First-principles data

barium monouranate in Pbcm was studied in DFT (r2SCAN), where its εs equals 15.

Within r2SCAN+U, MgNi4O8 in R-3m is found to have a per-axis rms displacement of Mg atoms from equilibrium at 0 K of 0.050 Å, a per-axis rms displacement of Ni atoms from equilibrium at 0 K of 0.034 Å and a per-axis rms displacement of O atoms from equilibrium at 0 K of 0.050 Å.

Electrons in the conduction band of alpha-tellurium(IV) oxide in P4_12_12 was studied in r2SCAN + SOC, where its peak τ-scaled power factor σS²/τ at 300 K equals 17 ×10¹⁰ W/(m K² s), its peak τ-scaled power factor σS²/τ at 600 K equals 38 ×10¹⁰ W/(m K² s) and its peak τ-scaled power factor σS²/τ at 900 K equals 52 ×10¹⁰ W/(m K² s).

Within r2SCAN+U, Sr3ZnCoO6 in C2/c (at T = 300 K) is found to have a lattice thermal conductivity (kL) of 3.8 W m⁻¹ K⁻¹, an isotope-pure lattice thermal conductivity (LTC) of 3.8 W m⁻¹ K⁻¹, a lattice thermal conductivity at a crystallite size of 100 nm of 3.0 W m⁻¹ K⁻¹, a thermal diffusivity of the lattice of 1.4 mm²/s, a volumetric heat capacity at constant volume of 2.65 MJ/(m³ K) and an anharmonic linewidth/frequency (heat-capacity-weighted, %) of 3.1.

Within DFT (r2SCAN), Y2HfO5 in Cmcm is found to have a strongest IR peak position of 406 1/cm, an integrated intensity of the strongest infrared absorption band of 2103 km/mol, a total IR intensity of 7379 km/mol and a highest polar longitudinal optical phonon frequency of 771 1/cm.

Within DFT (r2SCAN), MnV2Se4 in C2/m is found to have a vibrational free energy at 50 K of 31 meV atom⁻¹, a vibrational free energy at 100 K of 28 meV atom⁻¹, a vibrational free energy at 200 K of 10 meV atom⁻¹, a vibrational free energy at 298 K of -19 meV atom⁻¹, a vibrational free energy at 600 K of -151 meV atom⁻¹ and a vibrational free energy at 1000 K of -385 meV atom⁻¹.

Heusler HoAu2In was studied in DFT (r2SCAN), where its Drude plasma energy equals 6.5 eV, its vF,rms equals 0.94 ×10⁶ m/s, its logarithmic average phonon frequency ω_log equals 5.9 meV, its Allen–Dynes root-mean-square phonon frequency ω2 equals 8.0 meV, its Eliashberg function moment 2∫ω α²F(ω) dω equals 44 meV² and its phonon energy at 50% of the integrated e-ph coupling strength λ equals 5.4 meV.

Within r2SCAN and r2SCAN+rVV10, CsHoSiS4 in P212121 is found to have an εs of 9.

The Si 2p core level of Sr11Mg2Si10 in C2/m (reference: silicon, in space group 227) was studied in DFT (r2SCAN), where its core-level binding energy referenced to the Fermi level equals 98.33 eV, its core-level binding energy shift equals -0.46 eV, its ΔBE (initial-state contribution) equals -0.06 eV and its screening contribution to the core-level shift equals -0.40 eV.

Within hybrid DFT (HSE06), caesium perchlorate in Pnma is found to have an optical permittivity ε_opt of 2.15, a refraction index of 1.47, a birefringence of 0.005, a R (below Eg) of 0.036 and an optical polarizability of 7.68 Å³ per formula unit. As measured, it has a refractive index of 1.479 (at 589 nm).

Within DFT (r2SCAN), CuPt-ordered GaAlAs2 (at T = 600 K) is found to have a lattice thermal conductivity along the a axis of 20 W m⁻¹ K⁻¹, a b-axis lattice thermal conductivity of 20 W m⁻¹ K⁻¹ and a lattice thermal conductivity along [001] of 17 W m⁻¹ K⁻¹.

Within r2SCAN + SOC, Ba3Ir(CN)3 in P63/m (remark: The undoped crystal's own electrons and holes change the coefficient by 10 μV/K or more up to 10¹⁸ per cm³ at 600 K and up to 10¹⁹ at 900 K, and the second set's often at heavier doping and lower temperature too. Those values, of which some even have their sign reversed, hang on the gap, and on giving electrons and holes the same relaxation time. r2SCAN usually makes a gap too narrow. HSE06 gives these bands a gap of 1.15 eV) is found to have an undoped electrical conductivity over relaxation time along the a axis at 600 K of 0.012 ×10¹⁸ per Ω m s, an undoped electrical conductivity over relaxation time along the a axis at 900 K of 0.19 ×10¹⁸ per Ω m s, a σc/τ (undoped, 600 K) of 0.010 ×10¹⁸ per Ω m s and a σc/τ (undoped, 900 K) of 0.16 ×10¹⁸ per Ω m s.